Simulation summary

compound, space group, theory, result, experiment
La23GdCu7AuO48, "P1, triclinic", r2SCAN+U, formation energy per atom -3.02 eV/atom, -
ZrNS, "R-3m, rhombohedral", r2SCAN, formation energy per atom -1.26 eV/atom, -
Mg3B2O2, "R-3m, rhombohedral", r2SCAN, mass per unit volume 3.16 g/cm3; energy relative to competing phases 61 meV per atom; cohesive energy Ec 5.03 eV/atom; N(EF) 0.08 per eV per atom, -
Na2SiO3, "Cmc2_1, orthorhombic", r2SCAN, mass per unit volume 2.67 g/cm3; energy relative to competing phases -47 meV per atom; cohesive energy Ec 5.11 eV/atom, density = 2.61 g/cm³ (298 K)